Calculated properties

According to r²SCAN, Ru [Fm-3m] (in shear on (110) along [1-10], other stresses relaxed) has a minimum eigenvalue of the acoustic tensor at 7% shear strain of 132.9 GPa and a minimum eigenvalue of the acoustic tensor at 10.5% shear strain of 133.1 GPa. According to r²SCAN, AlCo [Pm-3m] (in uniaxial strain normal to (100), lateral lattice held) (remark: run without spin, though a magnetic state lies lower at the highest stress) has a minimum eigenvalue of the acoustic tensor at 18% tensile strain of 32.1 GPa and a minimum eigenvalue of the acoustic tensor at 27% tensile strain of 18.5 GPa. According to r²SCAN, WC [P-6m2] (WC-type structure, under a constant hydrostatic pressure of 8 GPa, in tension along [0001], other stresses relaxed, stress and strain counted from the hydrostatic state) (remark: past the first instability in r2SCAN) has a minimum eigenvalue of the acoustic tensor at 15% tensile strain of 138.3 GPa and a minimum eigenvalue of the acoustic tensor at 22.5% tensile strain of 57.2 GPa.